harmonic transition-state theory on optB88-vdW//rev-vdW-DF2 run on the reaction CH2N* → CH2* + N* on Co/Si-terminated CoSi2(110) (remark: the same calculation in rev-vdW-DF2 missed its lab check on barriers) finished: log10 of the forward rate constant in s⁻¹ (200 °C) = -0.6, log10 of the forward rate constant in s⁻¹ (300 °C) = 1.7, log10 of the forward rate constant in s⁻¹ (400 °C) = 3.3, log10 of the backward rate constant in s⁻¹ (300 °C, per site at unit coverages) = -0.7
harmonic transition-state theory on optB88-vdW//rev-vdW-DF2 run on loss of one H atom from adsorbed CHCHNH2 to the surface, forming CHCHNH* and H*, on Al-terminated NiAl(100) (remark: the same calculation in rev-vdW-DF2 missed its lab check on barriers) finished: log10 of the forward rate constant in s⁻¹ (200 °C) = 2.2, log10 of the forward rate constant in s⁻¹ (300 °C) = 4.2, log10 of the forward rate constant in s⁻¹ (400 °C) = 5.7, log10 of the backward rate constant in s⁻¹ (300 °C, per site at unit coverages) = -1.7
harmonic transition-state theory on r²SCAN+rVV10//rev-vdW-DF2 run on surface reaction PtF* + H* = Pt* + HF* on the (111) facet of Pt (remark: the same calculation in rev-vdW-DF2 missed its lab check on barriers; the saddle is only one stage's, and another may be higher; DFT didn't follow the whole path) finished: log10 of the forward rate constant in s⁻¹ (200 °C, per site at unit coverages) = 6.2, log10 of the forward rate constant in s⁻¹ (300 °C, per site at unit coverages) = 7.2, log10 of the forward rate constant in s⁻¹ (400 °C, per site at unit coverages) = 8.0, log10 of the backward rate constant in s⁻¹ (300 °C, per site at unit coverages) = 10.7
harmonic transition-state theory on r²SCAN+rVV10//rev-vdW-DF2 run on CH3OH* → CH3* + OH* on Rh(100) (remark: the same calculation in rev-vdW-DF2 missed its lab check on barriers) finished: log10 of the forward rate constant in s⁻¹ (200 °C) = -1.6, log10 of the forward rate constant in s⁻¹ (300 °C) = 0.8, log10 of the forward rate constant in s⁻¹ (400 °C) = 2.6, log10 of the backward rate constant in s⁻¹ (300 °C, per site at unit coverages) = -6.0, log10 of the reaction probability per collision from the gas (300 °C) = -8.1
harmonic transition-state theory on r²SCAN+rVV10//rev-vdW-DF2 run on reaction Si2Cl6* → SiCl2SiCl3* + Cl* on Si-terminated IrSi(011) (axes b < a < c) precovered with 19.1 Ir per nm², lateral cell area: 1.57 nm² (remark: the same calculation in rev-vdW-DF2 missed its lab check on clean surfaces' barriers; the surface itself rearranges; the saddle is mainly another motion than the bond's breaking; may be too fast, as any rise to the separated fragments isn't counted) finished: log10 of the forward rate constant in s⁻¹ (200 °C) = 11.1, log10 of the forward rate constant in s⁻¹ (300 °C) = 11.3, log10 of the forward rate constant in s⁻¹ (400 °C) = 11.4, log10 of the reaction probability per collision from the gas (300 °C) = 0.0
harmonic transition-state theory on RPBE//rev-vdW-DF2 run on Ir(CH2CHCH2)(CO)* → Ir(CH2CHCH2)* + CO* on Ir(100) finished: log10 of the forward rate constant in s⁻¹ (200 °C) = 12.7, log10 of the forward rate constant in s⁻¹ (300 °C) = 12.9, log10 of the forward rate constant in s⁻¹ (400 °C) = 13.0, log10 of the backward rate constant in s⁻¹ (300 °C, per site at unit coverages) = 11.2
harmonic transition-state theory on optB88-vdW//rev-vdW-DF2 run on Si3H8* → SiH3SiHSiH3* + H* on NiSi(111) (Ni/Si-terminated) with 0.6 nm⁻² of preadsorbed 1,4-diisopropyl-1,4-diazabutadiene, 1.54 nm² cell, iPr-dad: 1,4-diisopropyl-1,4-diazabutadiene (remark: the same calculation in rev-vdW-DF2 missed its lab check on clean surfaces' barriers; an adsorbed state may be short-lived; getting through the layer probably has a higher barrier; no saddle, as the path falls straight to the products) finished: log10 of the forward rate constant in s⁻¹ (200 °C) = 11.1, log10 of the forward rate constant in s⁻¹ (300 °C) = 11.2, log10 of the forward rate constant in s⁻¹ (400 °C) = 11.3
harmonic transition-state theory on rev-vdW-DF2 run on the reaction ZrCp2Cl2* + SiCl3* → ZrCp2Cl* + SiCl4* on Si-terminated ZrSi2(021) (axes c < a < b) (remark: this method missed its lab check on barriers) finished: log10 of the forward rate constant in s⁻¹ (200 °C, per site at unit coverages) = -0.7, log10 of the forward rate constant in s⁻¹ (300 °C, per site at unit coverages) = 1.7, log10 of the forward rate constant in s⁻¹ (400 °C, per site at unit coverages) = 3.2